Simulation summary

According to r2SCAN meta-GGA, F at the Σ13 (431)[-111] symmetric tilt grain boundary in fcc Cu (substituting for Cu 2.2 Å from the boundary plane, one solute atom per 0.98 nm²) (remark: this method missed its lab check) has a solute segregation energy, referenced to a substitutional site in bulk Cu (negative values favour segregation) of -0.91 eV.